Calculations on an aluminum atom occupying a boron lattice site in cubic boron nitride (neutral point defects, number density 1·10²⁰ cm⁻³) with HSE06 (partly with r²SCAN force constants) + T-matrix and Boltzmann transport (remark: the same calculation in r2SCAN missed its lab check) yield an avg. phonon-defect scattering rate (ΔM only, f = 3 THz) of 0.037 ns⁻¹, an avg. phonon-defect scattering rate (ΔM only, f = 4 THz) of 0.13 ns⁻¹, an avg. phonon-defect scattering rate (ΔM only, f = 6 THz) of 0.80 ns⁻¹, an avg. phonon-defect scattering rate (ΔM only, f = 8 THz) of 3.5 ns⁻¹, an avg. phonon-defect scattering rate (ΔM only, f = 12 THz) of 51 ns⁻¹ and an avg. phonon-defect scattering rate (ΔM only, f = 16 THz) of 80 ns⁻¹.
With HSE06 (partly with r²SCAN force constants) + T-matrix and Boltzmann transport, we obtain for Ti on Ga's site in β-Ga2O3 (space group C2/m) (octahedral Ga site, charge +1, no free-carrier scattering, 1e20 defects/cm³) (remark: the same calculation in r2SCAN missed its lab check on dopants that give free carriers; the change in the bonds probably reaches beyond the atoms calculated; the longest shear waves are probably too slow) an avg. phonon-defect scattering rate (ΔM only, f = 1 THz) of 0.0076 ns⁻¹.
Calculations on a platinum atom occupying a carbon lattice site in beta-silicon carbide (charge state +1, 1 unpaired electron, free-carrier scattering neglected, defect concentration 1 × 10²⁰ cm⁻³) with PBEsol (partly with r²SCAN force constants) + T-matrix and Boltzmann transport (remark: the same calculation in r2SCAN missed its lab check on dopants that give free carriers; leaves out scattering by the defect's spin or reorientation; from a small supercell, whose images affect the defect strongly; rough, as it relaxed to another structure than r2SCAN's; that move may be an artifact of one k-point; rough, as its distortion may be an artifact of one k-point) yield an avg. phonon-defect scattering rate (ΔM only, f = 2 THz) of 5.7 ns⁻¹, an avg. phonon-defect scattering rate (ΔM only, f = 3 THz) of 96 ns⁻¹, an avg. phonon-defect scattering rate (ΔM only, f = 4 THz) of 820 ns⁻¹, an avg. phonon-defect scattering rate (ΔM only, f = 6 THz) of 110 ns⁻¹, an avg. phonon-defect scattering rate (ΔM only, f = 8 THz) of 65 ns⁻¹ and an avg. phonon-defect scattering rate (ΔM only, f = 12 THz) of 95 ns⁻¹.
Calculations on an antimony atom occupying a boron lattice site in c-boron arsenide (charge state +1, 1 unpaired electron, free-carrier scattering neglected, defect concentration 1 × 10²⁰ cm⁻³) with HSE06 (partly with r²SCAN force constants) + T-matrix and Boltzmann transport (remark: the same calculation in r2SCAN missed its lab check on dopants that give free carriers; leaves out scattering by the defect's spin or reorientation; from a small supercell, whose images affect the defect strongly) yield an avg. phonon-defect scattering rate (ΔM only, f = 1.5 THz) of 0.60 ns⁻¹, an avg. phonon-defect scattering rate (ΔM only, f = 2 THz) of 2.5 ns⁻¹, an avg. phonon-defect scattering rate (ΔM only, f = 3 THz) of 35 ns⁻¹, an avg. phonon-defect scattering rate (ΔM only, f = 4 THz) of 130 ns⁻¹, an avg. phonon-defect scattering rate (ΔM only, f = 6 THz) of 37 ns⁻¹ and an avg. phonon-defect scattering rate (ΔM only, f = 8 THz) of 47 ns⁻¹.
With PBEsol (partly with r²SCAN force constants) + T-matrix and Boltzmann transport, we obtain for an arsenic atom occupying a tin lattice site in rutile tin dioxide (space group P4_2/mnm, tetragonal) (+1 charge state, 1 × 10²⁰ defects per cm³, excluding phonon scattering by free carriers) (remark: the same calculation in r2SCAN missed its lab check on dopants that give free carriers) an avg. phonon-defect scattering rate (ΔM only, f = 1.5 THz) of 0.13 ns⁻¹, an avg. phonon-defect scattering rate (ΔM only, f = 2 THz) of 0.47 ns⁻¹, an avg. phonon-defect scattering rate (ΔM only, f = 3 THz) of 4.3 ns⁻¹, an avg. phonon-defect scattering rate (ΔM only, f = 4 THz) of 16 ns⁻¹, an avg. phonon-defect scattering rate (ΔM only, f = 6 THz) of 16 ns⁻¹ and an avg. phonon-defect scattering rate (ΔM only, f = 8 THz) of 26 ns⁻¹.
Calculations on Fe on C's site in C (space group Fd-3m) (neutral, 1e20 defects/cm³) with HSE06 (partly with r²SCAN force constants) + T-matrix and Boltzmann transport (remark: the same calculation in r2SCAN missed its lab check; from a small supercell, whose images affect the defect strongly) yield an avg. phonon-defect scattering rate (ΔM only, f = 4 THz) of 0.67 ns⁻¹, an avg. phonon-defect scattering rate (ΔM only, f = 6 THz) of 4.9 ns⁻¹, an avg. phonon-defect scattering rate (ΔM only, f = 8 THz) of 30 ns⁻¹, an avg. phonon-defect scattering rate (ΔM only, f = 12 THz) of 380 ns⁻¹, an avg. phonon-defect scattering rate (ΔM only, f = 16 THz) of 95 ns⁻¹ and an avg. phonon-defect scattering rate (ΔM only, f = 24 THz) of 73 ns⁻¹.
Calculations on a boron atom occupying an oxygen lattice site in magnesium oxide (1×10²⁰ cm⁻³ defects in the +3 charge state, B displaced on relaxation into an interstitial–vacancy-like pair, without phonon–carrier scattering) with HSE06 (partly with r²SCAN force constants) + T-matrix and Boltzmann transport (remark: the same calculation in r2SCAN missed its lab check on dopants that give free carriers) yield an avg. phonon-defect scattering rate (ΔM only, f = 2 THz) of 0.0037 ns⁻¹, an avg. phonon-defect scattering rate (ΔM only, f = 3 THz) of 0.018 ns⁻¹, an avg. phonon-defect scattering rate (ΔM only, f = 4 THz) of 0.051 ns⁻¹, an avg. phonon-defect scattering rate (ΔM only, f = 6 THz) of 0.20 ns⁻¹, an avg. phonon-defect scattering rate (ΔM only, f = 8 THz) of 0.28 ns⁻¹ and an avg. phonon-defect scattering rate (ΔM only, f = 12 THz) of 10 ns⁻¹.
Calculations on Sn on Al's site in AlSb (space group F-43m) (charge +1, no free-carrier scattering, 1e20 defects/cm³) with r²SCAN + T-matrix and Boltzmann transport (remark: this method missed its lab check on dopants that give free carriers) yield an avg. phonon-defect scattering rate (ΔM only, f = 0.5 THz) of 0.042 ns⁻¹, an avg. phonon-defect scattering rate (ΔM only, f = 1 THz) of 1.1 ns⁻¹, an avg. phonon-defect scattering rate (ΔM only, f = 1.5 THz) of 25 ns⁻¹, an avg. phonon-defect scattering rate (ΔM only, f = 2 THz) of 34 ns⁻¹ and an avg. phonon-defect scattering rate (ΔM only, f = 3 THz) of 17 ns⁻¹.
With HSE06 (partly with r²SCAN force constants) + T-matrix and Boltzmann transport, we obtain for a magnesium atom occupying a hafnium lattice site in monoclinic hafnium oxide (-2 charge state, 1 × 10²⁰ defects per cm³, excluding phonon scattering by free carriers) (remark: the same calculation in r2SCAN missed its lab check on dopants that give free carriers; the host's anharmonic force constants fit less well than usual) an avg. phonon-defect scattering rate (ΔM only, f = 1.5 THz) of 0.73 ns⁻¹, an avg. phonon-defect scattering rate (ΔM only, f = 2 THz) of 2.2 ns⁻¹, an avg. phonon-defect scattering rate (ΔM only, f = 3 THz) of 13 ns⁻¹, an avg. phonon-defect scattering rate (ΔM only, f = 4 THz) of 37 ns⁻¹, an avg. phonon-defect scattering rate (ΔM only, f = 6 THz) of 51 ns⁻¹ and an avg. phonon-defect scattering rate (ΔM only, f = 8 THz) of 19 ns⁻¹.
With HSE06 (partly with r²SCAN force constants) + T-matrix and Boltzmann transport, we obtain for a molybdenum atom occupying an aluminum lattice site in α-alumina (+3 charge state, 1 × 10²⁰ defects per cm³, excluding phonon scattering by free carriers) (remark: the same calculation in r2SCAN missed its lab check on dopants that give free carriers) an avg. phonon-defect scattering rate (ΔM only, f = 2 THz) of 0.61 ns⁻¹, an avg. phonon-defect scattering rate (ΔM only, f = 3 THz) of 4.7 ns⁻¹, an avg. phonon-defect scattering rate (ΔM only, f = 4 THz) of 32 ns⁻¹, an avg. phonon-defect scattering rate (ΔM only, f = 6 THz) of 190 ns⁻¹, an avg. phonon-defect scattering rate (ΔM only, f = 8 THz) of 80 ns⁻¹ and an avg. phonon-defect scattering rate (ΔM only, f = 12 THz) of 41 ns⁻¹.
Calculations on an antimony atom occupying a gallium lattice site in gallium arsenide (+2 charge state, 1 × 10²⁰ defects per cm³, excluding phonon scattering by free carriers) with r²SCAN + T-matrix and Boltzmann transport (remark: this method missed its lab check on dopants that give free carriers; the change in the bonds probably reaches beyond the atoms calculated) yield an avg. phonon-defect scattering rate (ΔM only, f = 0.5 THz) of 0.0064 ns⁻¹, an avg. phonon-defect scattering rate (ΔM only, f = 1 THz) of 0.14 ns⁻¹, an avg. phonon-defect scattering rate (ΔM only, f = 1.5 THz) of 1.6 ns⁻¹, an avg. phonon-defect scattering rate (ΔM only, f = 2 THz) of 16 ns⁻¹, an avg. phonon-defect scattering rate (ΔM only, f = 3 THz) of 11 ns⁻¹ and an avg. phonon-defect scattering rate (ΔM only, f = 4 THz) of 2.5 ns⁻¹.
Calculations on Mo on Zn's site in wurtzite ZnO (space group P63mc) (charge +4, no free-carrier scattering, 1e20 defects/cm³) with r²SCAN + T-matrix and Boltzmann transport (remark: this method missed its lab check on dopants that give free carriers; the change in the bonds probably reaches beyond the atoms calculated; the longest shear waves are probably too slow; rough, as a distortion around the defect is nearly unstable) yield an avg. phonon-defect scattering rate (ΔM only, f = 0.5 THz) of 0.0028 ns⁻¹ and an avg. phonon-defect scattering rate (ΔM only, f = 1 THz) of 0.045 ns⁻¹.
Calculations on Zn on Si's site in diamond cubic Si (space group Fd-3m) (charge -2, no free-carrier scattering, 1e20 defects/cm³) with HSE06 (partly with r²SCAN force constants) + T-matrix and Boltzmann transport (remark: the same calculation in r2SCAN missed its lab check on dopants that give free carriers) yield an avg. phonon-defect scattering rate (ΔM only, f = 1 THz) of 0.049 ns⁻¹, an avg. phonon-defect scattering rate (ΔM only, f = 1.5 THz) of 0.29 ns⁻¹, an avg. phonon-defect scattering rate (ΔM only, f = 2 THz) of 1.2 ns⁻¹, an avg. phonon-defect scattering rate (ΔM only, f = 3 THz) of 20 ns⁻¹, an avg. phonon-defect scattering rate (ΔM only, f = 4 THz) of 67 ns⁻¹ and an avg. phonon-defect scattering rate (ΔM only, f = 6 THz) of 33 ns⁻¹.
With r²SCAN + T-matrix and Boltzmann transport, we obtain for a fluorine atom occupying a phosphorus lattice site in cubic boron phosphide (charge state 0, optimized geometry with off-center F, 1E20 defects/cc) (remark: this method missed its lab check) an avg. phonon-defect scattering rate (ΔM only, f = 1.5 THz) of 0.0050 ns⁻¹, an avg. phonon-defect scattering rate (ΔM only, f = 2 THz) of 0.016 ns⁻¹, an avg. phonon-defect scattering rate (ΔM only, f = 3 THz) of 0.083 ns⁻¹, an avg. phonon-defect scattering rate (ΔM only, f = 4 THz) of 0.28 ns⁻¹, an avg. phonon-defect scattering rate (ΔM only, f = 6 THz) of 1.8 ns⁻¹ and an avg. phonon-defect scattering rate (ΔM only, f = 8 THz) of 8.9 ns⁻¹.
With HSE06 (partly with r²SCAN force constants) + T-matrix and Boltzmann transport, we obtain for a substitutional boron impurity in germanium (-1 charge state, 1 × 10²⁰ defects per cm³, excluding phonon scattering by free carriers) (remark: the same calculation in r2SCAN missed its lab check on dopants that give free carriers; from a small supercell, whose images affect the defect strongly) an avg. phonon-defect scattering rate (ΔM only, f = 0.5 THz) of 0.0074 ns⁻¹, an avg. phonon-defect scattering rate (ΔM only, f = 1 THz) of 0.12 ns⁻¹, an avg. phonon-defect scattering rate (ΔM only, f = 1.5 THz) of 0.66 ns⁻¹, an avg. phonon-defect scattering rate (ΔM only, f = 2 THz) of 3.8 ns⁻¹, an avg. phonon-defect scattering rate (ΔM only, f = 3 THz) of 27 ns⁻¹ and an avg. phonon-defect scattering rate (ΔM only, f = 4 THz) of 49 ns⁻¹.
Calculations on N on O's site in rutile GeO2 (space group P42/mnm) (neutral, 1 unpaired electron, 1e20 defects/cm³) with PBEsol (partly with r²SCAN force constants) + T-matrix and Boltzmann transport (remark: the same calculation in r2SCAN missed its lab check; leaves out scattering by the defect's spin or reorientation) yield an avg. phonon-defect scattering rate (ΔM only, f = 1.5 THz) of 0.00014 ns⁻¹, an avg. phonon-defect scattering rate (ΔM only, f = 2 THz) of 0.00043 ns⁻¹, an avg. phonon-defect scattering rate (ΔM only, f = 3 THz) of 0.0019 ns⁻¹, an avg. phonon-defect scattering rate (ΔM only, f = 4 THz) of 0.0053 ns⁻¹, an avg. phonon-defect scattering rate (ΔM only, f = 6 THz) of 0.083 ns⁻¹ and an avg. phonon-defect scattering rate (ΔM only, f = 8 THz) of 0.58 ns⁻¹.
Calculations on N on O's site in bixbyite In2O3 (space group Ia-3) (neutral, 1 unpaired electron, 1e20 defects/cm³) with r²SCAN + T-matrix and Boltzmann transport (remark: this method missed its lab check; leaves out scattering by the defect's spin or reorientation) yield an avg. phonon-defect scattering rate (ΔM only, f = 0.5 THz) of 4.6e-06 ns⁻¹, an avg. phonon-defect scattering rate (ΔM only, f = 1 THz) of 7e-05 ns⁻¹, an avg. phonon-defect scattering rate (ΔM only, f = 1.5 THz) of 0.00034 ns⁻¹, an avg. phonon-defect scattering rate (ΔM only, f = 2 THz) of 0.0010 ns⁻¹, an avg. phonon-defect scattering rate (ΔM only, f = 3 THz) of 0.0037 ns⁻¹ and an avg. phonon-defect scattering rate (ΔM only, f = 4 THz) of 0.0046 ns⁻¹.
With PBEsol (partly with r²SCAN force constants) + T-matrix and Boltzmann transport, we obtain for a lead atom occupying an aluminum lattice site in aluminum nitride (-1 charge state, 1 × 10²⁰ defects per cm³, excluding phonon scattering by free carriers) (remark: the same calculation in r2SCAN missed its lab check on dopants that give free carriers) an avg. phonon-defect scattering rate (ΔM only, f = 2 THz) of 14 ns⁻¹, an avg. phonon-defect scattering rate (ΔM only, f = 3 THz) of 370 ns⁻¹, an avg. phonon-defect scattering rate (ΔM only, f = 4 THz) of 330 ns⁻¹, an avg. phonon-defect scattering rate (ΔM only, f = 6 THz) of 68 ns⁻¹, an avg. phonon-defect scattering rate (ΔM only, f = 8 THz) of 65 ns⁻¹ and an avg. phonon-defect scattering rate (ΔM only, f = 12 THz) of 74 ns⁻¹.
With PBEsol (partly with r²SCAN force constants) + T-matrix and Boltzmann transport, we obtain for a titanium atom occupying a zinc lattice site in rhombohedral indium gallium zinc oxide (space group R3m, rhombohedral) (ordered structure, +2 charge state, defect concentration 1×10²⁰ cm⁻³, electron-phonon scattering neglected) (remark: the same calculation in r2SCAN missed its lab check on dopants that give free carriers; the real, disordered material conducts heat much less well) an avg. phonon-defect scattering rate (ΔM only, f = 0.5 THz) of 0.00040 ns⁻¹, an avg. phonon-defect scattering rate (ΔM only, f = 1 THz) of 0.0067 ns⁻¹, an avg. phonon-defect scattering rate (ΔM only, f = 1.5 THz) of 0.036 ns⁻¹, an avg. phonon-defect scattering rate (ΔM only, f = 2 THz) of 0.16 ns⁻¹, an avg. phonon-defect scattering rate (ΔM only, f = 3 THz) of 2.5 ns⁻¹ and an avg. phonon-defect scattering rate (ΔM only, f = 4 THz) of 7.2 ns⁻¹.
Calculations on a carbon atom occupying an arsenic lattice site in aluminum arsenide (-1 charge state, 1 × 10²⁰ defects per cm³, excluding phonon scattering by free carriers) with HSE06 (partly with r²SCAN force constants) + T-matrix and Boltzmann transport (remark: the same calculation in r2SCAN missed its lab check on dopants that give free carriers) yield an avg. phonon-defect scattering rate (ΔM only, f = 0.5 THz) of 0.011 ns⁻¹, an avg. phonon-defect scattering rate (ΔM only, f = 1 THz) of 0.17 ns⁻¹, an avg. phonon-defect scattering rate (ΔM only, f = 1.5 THz) of 0.90 ns⁻¹, an avg. phonon-defect scattering rate (ΔM only, f = 2 THz) of 3.0 ns⁻¹, an avg. phonon-defect scattering rate (ΔM only, f = 3 THz) of 21 ns⁻¹ and an avg. phonon-defect scattering rate (ΔM only, f = 4 THz) of 63 ns⁻¹.
With HSE06 (partly with r²SCAN force constants) + T-matrix and Boltzmann transport, we obtain for a cadmium atom occupying an indium lattice site in indium phosphide (-1 charge state, 1 × 10²⁰ defects per cm³, excluding phonon scattering by free carriers) (remark: the same calculation in r2SCAN missed its lab check on dopants that give free carriers) an avg. phonon-defect scattering rate (ΔM only, f = 0.5 THz) of 2e-05 ns⁻¹, an avg. phonon-defect scattering rate (ΔM only, f = 1 THz) of 0.00046 ns⁻¹, an avg. phonon-defect scattering rate (ΔM only, f = 1.5 THz) of 0.0048 ns⁻¹, an avg. phonon-defect scattering rate (ΔM only, f = 2 THz) of 0.042 ns⁻¹ and an avg. phonon-defect scattering rate (ΔM only, f = 3 THz) of 0.063 ns⁻¹.
With r²SCAN + T-matrix and Boltzmann transport, we obtain for a boron atom occupying a phosphorus lattice site in zinc-blende aluminum phosphide (-2 charge state, 1 × 10²⁰ defects per cm³, excluding phonon scattering by free carriers) (remark: this method missed its lab check on dopants that give free carriers) an avg. phonon-defect scattering rate (ΔM only, f = 1 THz) of 0.018 ns⁻¹, an avg. phonon-defect scattering rate (ΔM only, f = 1.5 THz) of 0.094 ns⁻¹, an avg. phonon-defect scattering rate (ΔM only, f = 2 THz) of 0.31 ns⁻¹, an avg. phonon-defect scattering rate (ΔM only, f = 3 THz) of 1.9 ns⁻¹, an avg. phonon-defect scattering rate (ΔM only, f = 4 THz) of 9.0 ns⁻¹ and an avg. phonon-defect scattering rate (ΔM only, f = 6 THz) of 27 ns⁻¹.
With r²SCAN + T-matrix and Boltzmann transport, we obtain for a sulfur atom occupying an oxygen lattice site in α-beryllium oxide (neutral point defects, number density 1·10²⁰ cm⁻³) (remark: this method missed its lab check) an avg. phonon-defect scattering rate (ΔM only, f = 3 THz) of 0.17 ns⁻¹, an avg. phonon-defect scattering rate (ΔM only, f = 4 THz) of 0.60 ns⁻¹, an avg. phonon-defect scattering rate (ΔM only, f = 6 THz) of 4.4 ns⁻¹, an avg. phonon-defect scattering rate (ΔM only, f = 8 THz) of 25 ns⁻¹, an avg. phonon-defect scattering rate (ΔM only, f = 12 THz) of 42 ns⁻¹ and an avg. phonon-defect scattering rate (ΔM only, f = 16 THz) of 47 ns⁻¹.
With HSE06 (partly with r²SCAN force constants) + T-matrix and Boltzmann transport, we obtain for an aluminum atom occupying a gallium lattice site in gallium nitride (neutral point defects, number density 1·10²⁰ cm⁻³) (remark: the same calculation in r2SCAN missed its lab check) an avg. phonon-defect scattering rate (ΔM only, f = 1 THz) of 0.016 ns⁻¹, an avg. phonon-defect scattering rate (ΔM only, f = 1.5 THz) of 0.079 ns⁻¹, an avg. phonon-defect scattering rate (ΔM only, f = 2 THz) of 0.24 ns⁻¹, an avg. phonon-defect scattering rate (ΔM only, f = 3 THz) of 1.2 ns⁻¹, an avg. phonon-defect scattering rate (ΔM only, f = 4 THz) of 4.2 ns⁻¹ and an avg. phonon-defect scattering rate (ΔM only, f = 6 THz) of 33 ns⁻¹.
With r²SCAN + T-matrix and Boltzmann transport, we obtain for a selenium atom occupying a nitrogen lattice site in β-silicon nitride (N site at Wyckoff 2c (3-fold axis), q = +1, without phonon–carrier scattering, defect density 1e20 cm⁻³) (remark: this method missed its lab check on dopants that give free carriers; this method makes the pure crystal's conductivity far too high) an avg. phonon-defect scattering rate (ΔM only, f = 2 THz) of 0.84 ns⁻¹, an avg. phonon-defect scattering rate (ΔM only, f = 3 THz) of 7.3 ns⁻¹, an avg. phonon-defect scattering rate (ΔM only, f = 4 THz) of 29 ns⁻¹, an avg. phonon-defect scattering rate (ΔM only, f = 6 THz) of 130 ns⁻¹, an avg. phonon-defect scattering rate (ΔM only, f = 8 THz) of 74 ns⁻¹ and an avg. phonon-defect scattering rate (ΔM only, f = 12 THz) of 48 ns⁻¹.